Calculated properties

amorphous In-Ga mixed oxide with a molar In-to-Ga ratio of 1:5, O atom (bonded to 1 In and 2 Ga; 3.66 Å from the defect) at an O vacancy (charge 0; the missing O was bonded to 1 In and 2 Ga; nearest metals Ga at 1.5 Å, Ga at 1.7 Å, In at 2.2 Å, Ga at 3.5 Å and Ga at 3.6 Å) / HSE06 on r2SCAN geometries (remark: such values missed their lab check; a learned potential made the glass) / ¹⁷O quadrupole coupling C_Q (eQV_zz/h): 6.31 MHz
amorphous In-Ga mixed oxide with a molar In-to-Ga ratio of 2:1, O atom (bonded to 3 In and 1 Ga; 3.49 Å from the defect) at an O vacancy holding one H (charge +1; as H on metal; the missing O was bonded to 1 In and 2 Ga; nearest metals Ga at 1.8 Å, Ga at 2.0 Å, In at 2.6 Å, In at 3.3 Å and In at 3.3 Å) / LAK on r2SCAN geometries (remark: such values missed their lab check; a learned potential made the glass) / ¹⁷O quadrupole coupling C_Q (eQV_zz/h): -3.47 MHz
amorphous In-Zn oxide (In:Zn = 5:1), O atom (bonded to 3 In; 3.79 Å from the defect) at an O vacancy holding one H (charge -1; as H on metal; the missing O was bonded to 3 In; nearest metals In at 1.7 Å, In at 1.9 Å, In at 2.3 Å, Zn at 3.0 Å and In at 3.8 Å) / r2SCAN meta-GGA (remark: such values missed their lab check; a learned potential made the glass; it may ionize in a larger cell; metals trap two of the electrons, and in HSE06 such forms are almost never as stable as charge +1) / ¹⁷O quadrupole coupling C_Q (eQV_zz/h): 4.40 MHz / quadrupolar asymmetry: 0.55
amorphous In-Ga-Zn oxide (In:Ga:Zn = 3:2:1), O atom (bonded to 2 In and 2 Ga; 3.22 Å from the defect) at an O vacancy holding two H (charge 0; as two H on metals; the missing O was bonded to 1 In and 2 Ga; nearest metals Ga at 2.1 Å, In at 2.1 Å, Ga at 2.4 Å, Ga at 3.2 Å and In at 3.7 Å) / HSE06 on r2SCAN geometries (remark: such values missed their lab check; a learned potential made the glass) / ¹⁷O quadrupole coupling C_Q (eQV_zz/h): 3.65 MHz
amorphous oxide with a metal composition of In:Ga:Zn = 1:4:1, O atom (bonded to 2 Ga and 2 Zn at 1.89 to 2.20 Å), no defects, quench #8 / LAK on r2SCAN geometries (remark: such values missed their lab check; a learned potential made the glass) / ¹⁷O quadrupole coupling C_Q (eQV_zz/h): -1.55 MHz